{"compound": "In4AlP3Sb2", "space_group": "No. 8", "system": "neutral aluminum on the indium site (Al_In) (site 2 of 4), 30 atoms/cell", "method": "PBEsol", "mean outward NN displacement Δr around the defect [Å]": -0.133, "largest displacement magnitude among host-lattice atoms [Å]": 0.152}
{"compound": "CoNiSi4 (cobalt nickel silicide)", "space_group": "No. 123", "system": "neutral cobalt on the nickel site (Co_Ni), 24 atoms/cell", "method": "PBEsol", "mean outward NN displacement Δr around the defect [Å]": -0.026, "largest displacement magnitude among host-lattice atoms [Å]": 0.026}
{"compound": "ZrNbN2 (zirconium niobium nitride)", "space_group": "No. 187", "system": "neutral zirconium on the niobium site (Zr_Nb), 36 atoms/cell", "method": "PBE", "mean outward NN displacement Δr around the defect [Å]": 0.044, "largest displacement magnitude among host-lattice atoms [Å]": 0.046}
{"compound": "alpha-Pt2Si", "system": "neutral platinum vacancy (V_Pt), 24 atoms/cell", "method": "PBEsol", "mean outward NN displacement Δr around the defect [Å]": -0.042, "largest displacement magnitude among host-lattice atoms [Å]": 0.074}
{"compound": "ordered Hf0.5Ti0.5O2", "space_group": "No. 119", "system": "neutral hafnium vacancy (V_Hf), 30 atoms/cell", "method": "PBEsol", "mean outward NN displacement Δr around the defect [Å]": 0.163, "largest displacement magnitude among host-lattice atoms [Å]": 0.469}
{"compound": "ordered Cd0.5Zn0.5O", "space_group": "No. 156", "system": "neutral cadmium vacancy (V_Cd) (site 2 of 3), 36 atoms/cell", "method": "PBEsol", "mean outward NN displacement Δr around the defect [Å]": 0.113, "largest displacement magnitude among host-lattice atoms [Å]": 0.180}
{"compound": "Ba2ZrTiO6 (barium zirconium titanium oxide)", "space_group": "No. 25", "system": "neutral zirconium on the titanium site (Zr_Ti), 40 atoms/cell", "method": "PBEsol", "mean outward NN displacement Δr around the defect [Å]": 0.097, "largest displacement magnitude among host-lattice atoms [Å]": 0.140}
{"compound": "ordered Cs0.5K0.5F", "space_group": "No. 123", "system": "neutral cesium vacancy (V_Cs), 32 atoms/cell", "method": "PBEsol", "mean outward NN displacement Δr around the defect [Å]": 0.058, "largest displacement magnitude among host-lattice atoms [Å]": 0.171}
{"compound": "Mg4ZnO5", "space_group": "C2/m", "system": "neutral O vacancy (next to 5 Mg and 1 Zn), 30-atom cell", "method": "r²SCAN", "mean outward NN displacement Δr around the defect [Å]": -0.024, "largest displacement magnitude among host-lattice atoms [Å]": 0.458}
{"compound": "WMoSe4", "space_group": "P-6m2", "system": "neutral Se vacancy (next to 3 Mo), under -1.6% of biaxial strain in the (0001) plane, 24-atom cell", "method": "PBE+D3(BJ)", "mean outward NN displacement Δr around the defect [Å]": -0.050, "largest displacement magnitude among host-lattice atoms [Å]": 0.063}
{"compound": "ordered Mg0.5Zn0.5O", "space_group": "No. 12", "system": "neutral oxygen vacancy (V_O) (next to 3 Mg and 1 Zn), 32 atoms/cell", "method": "LDA", "mean outward NN displacement Δr around the defect [Å]": -0.046, "largest displacement magnitude among host-lattice atoms [Å]": 0.280}
{"compound": "WMoS3Te", "space_group": "P3m1", "system": "neutral Te-on-Mo antisite, 24-atom cell", "method": "r²SCAN+D3(BJ)", "mean outward NN displacement Δr around the defect [Å]": 0.215, "largest displacement magnitude among host-lattice atoms [Å]": 0.285}
{"compound": "Pd6ZnPb", "space_group": "P4/mmm", "system": "neutral Pd-on-Pb antisite, 32-atom cell", "method": "r²SCAN", "mean outward NN displacement Δr around the defect [Å]": -0.045, "largest displacement magnitude among host-lattice atoms [Å]": 0.056}
{"compound": "ScGe2SbTe5", "space_group": "No. 156", "system": "neutral tellurium vacancy (V_Te) (next to 3 Sb), 36 atoms/cell", "method": "rVV10", "mean outward NN displacement Δr around the defect [Å]": -0.165, "largest displacement magnitude among host-lattice atoms [Å]": 0.169}
{"compound": "ordered Sb2Se0.5Te2.5", "space_group": "No. 1", "system": "neutral antimony vacancy (V_Sb) (site 3 of 4), 30 atoms/cell", "method": "PBE+D3(BJ)", "mean outward NN displacement Δr around the defect [Å]": -0.089, "largest displacement magnitude among host-lattice atoms [Å]": 0.193}
{"compound": "CdI2-type SnSe2", "system": "neutral selenium on the tin site (Se_Sn), 27 atoms/cell", "method": "PBE+D3(BJ)", "mean outward NN displacement Δr around the defect [Å]": -0.031, "largest displacement magnitude among host-lattice atoms [Å]": 0.038}
{"compound": "ordered ZnS0.5Se0.5", "space_group": "No. 156", "system": "neutral sulfur on the selenium site (S_Se) (site 2 of 2), 32 atoms/cell", "method": "PBE", "mean outward NN displacement Δr around the defect [Å]": -0.080, "largest displacement magnitude among host-lattice atoms [Å]": 0.093}
{"compound": "S-phase MgCuAl2", "system": "neutral aluminum vacancy (V_Al), 32 atoms/cell", "method": "r²SCAN", "mean outward NN displacement Δr around the defect [Å]": -0.028, "largest displacement magnitude among host-lattice atoms [Å]": 0.169}
{"compound": "GaAlPSb", "space_group": "Pmm2", "system": "neutral Sb vacancy, 32-atom cell", "method": "PBE", "mean outward NN displacement Δr around the defect [Å]": -0.447, "largest displacement magnitude among host-lattice atoms [Å]": 0.669}
{"compound": "Ga2AlAs3 (gallium aluminum arsenide)", "space_group": "No. 156", "system": "neutral arsenic vacancy (V_As) (next to 1 Al and 3 Ga), 24 atoms/cell", "method": "PBE", "mean outward NN displacement Δr around the defect [Å]": -0.175, "largest displacement magnitude among host-lattice atoms [Å]": 0.427}
{"compound": "cubic SrTiO3", "space_group": "Pm-3m", "system": "neutral O vacancy, 40-atom cell", "method": "PBE", "mean outward NN displacement Δr around the defect [Å]": 0.082, "largest displacement magnitude among host-lattice atoms [Å]": 0.109}
{"compound": "Hf3Zr3CN5", "space_group": "No. 10", "system": "neutral nitrogen vacancy (V_N) (site 3 of 3), 24 atoms/cell", "method": "PBEsol", "mean outward NN displacement Δr around the defect [Å]": 0.043, "largest displacement magnitude among host-lattice atoms [Å]": 0.052}
{"compound": "Ga2PSb", "space_group": "R3m", "system": "neutral Sb vacancy (site 1 of 2), 32-atom cell", "method": "PBE", "mean outward NN displacement Δr around the defect [Å]": -0.280, "largest displacement magnitude among host-lattice atoms [Å]": 0.996}
{"compound": "TaWSSe3", "space_group": "No. 156", "system": "neutral sulfur on the tungsten site (S_W), 24 atoms/cell", "method": "PBE+D3(BJ)", "mean outward NN displacement Δr around the defect [Å]": 0.095, "largest displacement magnitude among host-lattice atoms [Å]": 0.174}
{"compound": "Na2SrCdSb2", "space_group": "Pmc21", "system": "neutral Sb vacancy (next to 2 Cd, 6 Na and 1 Sr), 24-atom cell", "method": "r²SCAN", "mean outward NN displacement Δr around the defect [Å]": -0.013, "largest displacement magnitude among host-lattice atoms [Å]": 0.377}
{"compound": "ScAl3O6 (scandium aluminum oxide)", "space_group": "No. 146", "system": "neutral aluminum vacancy (V_Al) (site 3 of 3), 40 atoms/cell", "method": "PBEsol", "mean outward NN displacement Δr around the defect [Å]": 0.187, "largest displacement magnitude among host-lattice atoms [Å]": 0.399}
{"compound": "Ga4AlPAs4", "space_group": "No. 8", "system": "neutral aluminum on the gallium site (Al_Ga) (site 2 of 4), 30 atoms/cell", "method": "PBEsol", "mean outward NN displacement Δr around the defect [Å]": 0.003, "largest displacement magnitude among host-lattice atoms [Å]": 0.007}
{"compound": "Si2CGe", "space_group": "No. 160", "system": "neutral carbon on the germanium site (C_Ge), 28 atoms/cell", "method": "r²SCAN", "mean outward NN displacement Δr around the defect [Å]": -0.304, "largest displacement magnitude among host-lattice atoms [Å]": 0.304}
{"compound": "CsB3C5", "space_group": "Amm2", "system": "neutral C-on-B antisite (next to 2 B and 1 C), 36-atom cell", "method": "PBEsol", "mean outward NN displacement Δr around the defect [Å]": -0.096, "largest displacement magnitude among host-lattice atoms [Å]": 0.191}
{"compound": "Ti2CN", "space_group": "No. 166", "system": "neutral carbon on the nitrogen site (C_N), 28 atoms/cell", "method": "PBE", "mean outward NN displacement Δr around the defect [Å]": -0.006, "largest displacement magnitude among host-lattice atoms [Å]": 0.011}
{"compound": "Sc5AlN6 (scandium aluminum nitride)", "space_group": "No. 10", "system": "neutral nitrogen vacancy (V_N) (site 3 of 4), 24 atoms/cell", "method": "r²SCAN", "mean outward NN displacement Δr around the defect [Å]": 0.062, "largest displacement magnitude among host-lattice atoms [Å]": 0.133}
{"compound": "reidite (ZrSiO4)", "system": "neutral silicon on the zirconium site (Si_Zr), 24 atoms/cell", "method": "PBE", "mean outward NN displacement Δr around the defect [Å]": -0.048, "largest displacement magnitude among host-lattice atoms [Å]": 0.366}